ZrTiVS6 (Cm) | HSE06+D3(BJ) | total magnetic moment per atom: 0.11 μ_B/atom
NaCO3 (R-3c) | DFT-LDA | average DOS within approximately ±0.2 eV of the Fermi level: 0.787 states/eV per atom
La4N2O3 (C2/m) | r²SCAN | unit-cell edge length a: 12.21 Å | lattice parameter b: 3.697 Å | c-axis lattice parameter: 9.391 Å | mass per unit volume: 6.022 g/cm3 | average nearest-neighbor distance ⟨dNN⟩: 2.405 Å | conventional unit cell angle β: 124.7 °
MnFeSe2 (P-4m2) | vdW-DF-cx | average DOS within approximately ±0.2 eV of the Fermi level: 0.852 states/eV per atom | Fermi-surface average of vF: 2.429 10⁵ m/s | spin polarization around the Fermi energy: 6.58 % | largest local magnetic moment (spin contribution): 1.659 Bohr magnetons
TlLiZn3O4 (Cm), in the TlLiCd3O4 lattice | GGA-PBEsol | lowest zone-centre optic mode frequency (negative when imaginary): 23.43 1/cm | orientationally averaged refractive index in the long-wavelength limit: 2.302
PbBe3TeSSe2 (Cm) | GGA-PBEsol | average electron effective mass: 0.42 mₑ
FeSb2 (I4/mcm) | HISS | total magnetic moment per atom: 0.97 μ_B/atom
CsKRb2Mg4Sb4 (I4mm) | r²SCAN (remark: without LO-TO splitting) | highest-frequency Γ mode without LO–TO splitting: 266 1/cm
KRhO2 (R3m) | DD-r2SCANH | calculated smallest valence-to-conduction band gap at the same k-point: 3.605 eV
Ga5AlAs6 (P31m) | GGA-PBEsol | E_form: -0.33 eV/atom
FeCo3Ga4 (P4/mmm) | GGA-PBEsol | elastic tensor component C44: 125.6 GPa | largest local magnetic moment (spin contribution): 0.233 Bohr magnetons | Poisson's ratio (Hill): 0.295 | vL (polycrystal): 5.958 km s⁻¹ | polycrystalline transverse sound velocity: 3.214 km s⁻¹ | Debye temperature from elastic wave velocities: 473.6 K
MoSi2-type Au2Al, biaxially strained by -1% in the (001) plane | rSCAN | average DOS within approximately ±0.2 eV of the Fermi level: 0.219 states/eV per atom | Fermi-surface average of vF: 12.35 10⁵ m/s
Ba2HgO2Cl2 (C2/m), in the Sr2HgO2Cl2 lattice | GW (G0W0 from PBE) | calculated smallest valence-to-conduction band gap at the same k-point: 5.619 eV
Pb6SiO8 (F-43m) | WC | E_form: -1.45 eV/atom
NaLiPdF6 (P312) | SevenNet-0 (machine-learned potential) (remark: without LO-TO splitting) | highest-frequency Γ mode without LO–TO splitting: 550 1/cm
Fe2CoPb (F-43m) | BEEF-vdW (remark: without LO-TO splitting) | highest-frequency Γ mode without LO–TO splitting: 205 1/cm
NbW2Mo (F-43m) | r²SCAN | calculated bandgap: 0.00 eV
SiCl4 (C2/c), at a pressure of 3 GPa | PET-MAD-S 1.6+D3(BJ) (machine-learned potential) (remark: without LO-TO splitting) | highest-frequency Γ mode without LO–TO splitting: 627 1/cm
KHCl2 (R-3m) | BEEF-vdW | lowest zone-centre optic mode frequency (negative when imaginary): -43.18 1/cm
Zn4SnSb (P4/mmm) | MACE-MPA-0 (machine-learned potential) | elastic tensor component C44: 18.91 GPa | Poisson's ratio (Hill): 0.404 | vL (polycrystal): 3.318 km s⁻¹ | polycrystalline transverse sound velocity: 1.331 km s⁻¹ | Debye temperature from elastic wave velocities: 159.2 K
In5Al2As4P3 (R3m) | DFT-LDA | mean atomic volume: 24.9 Å3/atom
MgNb2Ir3 (P4/mmm) | PET-OMAD-S (machine-learned potential) | lowest zone-centre optic mode frequency (negative when imaginary): 71.20 1/cm
CuSi2P3 (Imm2) | HSE | calculated bandgap: 0.30 eV
TaWSe3Te (P3m1), applied [0001]–[1-100] shear of +3% | r2SCAN+D3(BJ) | average nearest-neighbor distance ⟨dNN⟩: 2.592 Å | min. Ta–1NN distance: 2.560 Å | distance from Ta to its farthest first-shell neighbor: 2.769 Å
Cd6SeSTe4 (C2) | optPBE-vdW | mean atomic volume: 30.1 Å3/atom
ordered In0.5Al0.5P (P3m1), biaxially strained by -1.5% in the (0001) plane | r²SCAN | strain energy: 5.699 meV/atom | average of the two in-plane principal stresses (tension taken as positive): -2.699 GPa
antiperovskite Ca3SnO (Pm-3m), +0.75% biaxial strain in the (110) plane | optPBE-vdW | strain energy: 0.885 meV/atom | average of the two in-plane principal stresses (tension taken as positive): 0.958 GPa
Mg3ZnSn2O8 (P-3m1) | DSH | calculated smallest valence-to-conduction band gap at the same k-point: 4.915 eV
Sc2SiGeSe6 (R3), biaxially strained by -1.5% in the (0001) plane | HSE06+D3(BJ) | calculated smallest valence-to-conduction band gap at the same k-point: 1.970 eV | strain energy: 4.316 meV/atom | average of the two in-plane principal stresses (tension taken as positive): -2.034 GPa
MnCd3Se4 (P-42m) | MACE-MPA-0 (machine-learned potential) | mean atomic volume: 29.1 Å3/atom
Au2SnSb2 (R-3m) | r²SCAN | unit-cell edge length a: 4.149 Å | c-axis lattice parameter: 24.23 Å | mass per unit volume: 10.43 g/cm3 | average nearest-neighbor distance ⟨dNN⟩: 2.849 Å
NaSnBr3 (Cmc2_1), biaxially strained by +1% in the (010) plane | HSE | calculated bandgap: 2.99 eV